Calculated properties

Rb$_2$GeSe$_3$ (C2/m, monoclinic), I at the Se position (site 1 of 3), 16.7% I substitution by PBEsol (remark: doubtful) => total spin moment per cell 0.500 Bohr magnetons, highest spin moment of any atom 0.068 Bohr magnetons
GeSiO$_4$ (I4$_1$md, tetragonal), In at the Ge position, substitution level 1/6 by PBE+D3 (remark: doubtful) => total spin moment per cell 0.003 Bohr magnetons, highest spin moment of any atom 0.000 Bohr magnetons
SnGeS$_3$Se (P1, triclinic), Br at the S position (site 1 of 3), substitution level 1/18 by r2SCAN+D3(BJ) => total spin moment per cell 1 Bohr magnetons, highest spin moment of any atom 0.158 Bohr magnetons
GaTe, neutral Te on the Ga site in a sheet, biaxial strain ε$_∥$ = +2.4%, cell size 36 atoms by LDA => total spin moment per cell 1 Bohr magnetons, highest spin moment of any atom 0.345 Bohr magnetons
Zn$_2$CdMg$_3$O$_6$ (P3m1, trigonal), Ag at the Mg position (site 3 of 3), substitution level 1/9 by PBE (remark: doubtful: the moment doesn't fit the electron count, so bands are partly filled on this k-mesh) => total spin moment per cell 0.823 Bohr magnetons, highest spin moment of any atom 0.279 Bohr magnetons
InScN2 (Cm), neutral Sc vacancy (site 2 of 3), 36-atom cell by r2SCAN+D3(BJ)-ATM => total spin moment per cell 3 Bohr magnetons, highest spin moment of any atom 0.617 Bohr magnetons
ZnMgO$_2$ (R$\bar{3}$m, rhombohedral), neutral F in an interstitial position, 28-atom host supercell by PBEsol => total spin moment per cell 1 Bohr magnetons, highest spin moment of any atom 0.581 Bohr magnetons
LiH$_2$N (Fddd, orthorhombic), Si at the N position, 12.5% Si substitution by LAK => total spin moment per cell 1 Bohr magnetons, highest spin moment of any atom 0.258 Bohr magnetons
AlGaO$_3$ (P1, triclinic), neutral missing Al atom (4-fold site), 30-atom host supercell by PBEsol => total spin moment per cell 2.999 Bohr magnetons, highest spin moment of any atom 0.547 Bohr magnetons
ilmenite-type TiMgO$_3$, vanadium at the Ti position, substitution level 1/8 by vdW-DF-cx => total spin moment per cell 1 Bohr magnetons, highest spin moment of any atom 0.866 Bohr magnetons
NiWO4 (P2/c), Ga substituting for Ni, 1 in 4 by PBE => total spin moment per cell 5 Bohr magnetons, highest spin moment of any atom 1.415 Bohr magnetons
Al$_2$Ga$_2$NP$_3$ (C2, monoclinic), O at the N position, substitution level 1/4 by PBE+D3(BJ) (remark: doubtful) => total spin moment per cell 0.222 Bohr magnetons, highest spin moment of any atom 0.032 Bohr magnetons
AlInN$_2$ (I$\bar{4}$2d, tetragonal), Hg at the Al position, substitution level 1/10 by TPSS => total spin moment per cell 1 Bohr magnetons, highest spin moment of any atom 0.118 Bohr magnetons
Cs2ClBr (P4/mmm), S substituting for Br, under +1.2% of biaxial strain in the (001) plane, 25% S by PBEsol => total spin moment per cell 1 Bohr magnetons, highest spin moment of any atom 0.424 Bohr magnetons
Mn$_2$BaP$_2$ (I4/mmm, tetragonal), As at the P position, substitution level 1/10 by HSE06 => total spin moment per cell 24.14 Bohr magnetons, highest spin moment of any atom 2.877 Bohr magnetons
ZrHf$_3$O$_8$ (I$\bar{4}$2m, tetragonal), Cu at the Hf position (site 1 of 2), substitution level 1/6 by PBEsol => total spin moment per cell 1 Bohr magnetons, highest spin moment of any atom 0.350 Bohr magnetons